Calculated properties

gaseous GaH3(PMe3), name: trihydrido(trimethylphosphine)gallium by binary-encounter-Bethe (BEB) theory on Hartree-Fock orbitals with an ωB97M-V threshold (remark: not checked against measurements) => total electron ionization cross section at 10 eV 0.290 Å², total electron ionization cross section at 12 eV 1.44 Å², total electron ionization cross section at 15 eV 3.12 Å², total electron ionization cross section at 20 eV 6.72 Å², total electron ionization cross section at 30 eV 11.9 Å², total electron ionization cross section at 50 eV 15.9 Å²
unimolecular decomposition of CH2F2(g) to CH2F(g) and F(g) by ωB97M-V//ωB97X-D3(BJ) (remark: not checked against measurements) => D_0 5.10 eV
low-density amorphous structure of InGaZnO4 at 5.24 grams per cubic centimetre, Zn atom (bonded to 4 O; 3.31 Å from the defect) at an O vacancy holding one H (charge +1; as H on metal; the missing O was bonded to 1 Ga and 2 Zn; nearest metals Ga at 1.9 Å, Zn at 2.1 Å, Zn at 2.2 Å, Zn at 3.0 Å and Ga at 3.0 Å) by r2SCAN meta-GGA (remark: not checked against measurements; a learned potential made the glass; includes a lasting rearrangement of the glass; without the cell's charged background, about 0.2 eV higher per unit of positive charge; with the core hole its sign may differ) => initial-state contribution to the Zn 1s binding energy shift from the average over Zn atoms in the defect-free film 0.10 eV, initial-state ΔBE(Zn 1s) vs. the same atom without the defect 0.20 eV
3C-SiC (F-43m), Ge diffusing interstitially, path: the lowest for long-range travel, charge 0 by DD-r2SCAN (remark: a rival form or path lies close; not checked against measurements) => ΔP_min, lowest principal value of the transition-state elastic dipole tensor less the orientational average of the ground-state one (P > 0 for expansion) -21.4 eV, second-largest eigenvalue of the migration dipole tensor P_sad − ⟨Pgs⟩, ground state averaged over its orientations, positive sign for dilation -10.4 eV, maximum eigenvalue of the elastic dipole difference P_saddle − ⟨Pgs⟩, with ⟨ ⟩ the average over orientations (positive = expansive) 10.6 eV